Computed values

| formula | space group | case | method | remark | result |
|---|---|---|---|---|---|
| AgCo3(11-20) surface | P-6m2 | t_film = 6.4 Å | WC | - | electronic density of states near the Fermi level (within about 0.2 eV) 0.946 states/eV per atom; spin polarisation near the Fermi level -72.07 %; maximum site-projected spin moment 1.860 μ_B |
| SnTa4C2As | P-6m2 | - | rev-vdW-DF2 | doubtful: it includes the strain energy of another functional's geometry | formation enthalpy -0.50 eV/atom |
| Ni2Gd2Mg3 | Cmmm | - | PET-OMat-S (machine-learned potential) | - | K0 50 GPa |
| CuGaTe2 (copper gallium ditelluride) | Fdd2 | - | PBEsol | - | cell volume per atom 26.8 Å³ per atom |